Simulation summary

According to LDA, HfO2:Yb (Pca2₁, 12.5% cation-site substitution, 3.12% of O sites vacant for charge balance) (stress-free, one quasi-random Hf28Yb4O62 cell, single domain, axis 1 the long one and 3 along the polarization as counted from fluorite) (remark: not checked against measurements) has an elastic constant C44 of 76 GPa, an elastic constant C55 of 67 GPa and an elastic constant C66 of 106 GPa.
According to scalar-relativistic Hartree-Fock, the Ge + In system (two neutral atoms in free space) (lowest electronic state found, classical scattering by the repulsive part of the potential, by centre-of-mass energy) (remark: not checked against measurements; the basis may hold a barely bound electron too tightly) has a momentum-transfer cross section (at 3000 eV) of 0.846 Å².